DFT results

fluorinated monoclinic HfO2(-111) surface at a F coverage of 18.3 nm⁻², reaction Hf* + 4 F* + 3 CH3COOH(g) → Hf vacancy + HfF(CH3COO)3(g) + 3 HF(g) at a top Hf atom (originally bonded to 6 F; already out on the surface, 6.3 Å from its lattice site), with surface reconstruction, 1.31 nm² surface cell
functional: rev-vdW-DF2//r²SCAN+rVV10
remark: r2SCAN+rVV10 missed its lab check on which materials etch; the last uptake includes an O atom's return to its site; the surface has many rebuilt forms, and lower ones may exist; the surface is metastable, as it has a lower form
overall reaction energy per atom removed: 2.34 eV

rutile SnO2 (P42/mnm), Ti on Sn's site, net spin 1 μB at charge +1 and 0 μB at charge 0
functional: DD-r²SCAN
(+1/0) CTL above the VBM: 0.93 eV
(+1/0) CTL below the CBM: 3.06 eV

glassy In2O3, O atom (bonded to 4 In; 2.61 Å from the defect) at interstitial H (charge -1; as H on metal; nearest metals In at 2.1 Å, In at 2.2 Å, In at 2.4 Å, In at 2.5 Å and In at 3.2 Å)
functional: LAK on r²SCAN geometries
remark: such values missed their lab check; a learned potential made the glass; usually not the lowest form at this charge; includes a lasting rearrangement of the glass
C_Q(¹⁷O): -2.24 MHz

α-aluminium oxide, nearest-neighbor Cl_O–Mg_Al pair, charge +1, spin 1/2, about C1 symmetry, nucleus: Mg with 4 O at 1.86 to 2.22 Å and 1 Cl at 2.32 Å, part of the defect, 2.62 Å from the atom with the most spin
functional: r²SCAN on HSE06 geometries
remark: this charge is never the stable one
C_Q(²⁵Mg): 17.4 MHz
net unpaired spin inside the atomic Voronoi polyhedron: 0.001 electrons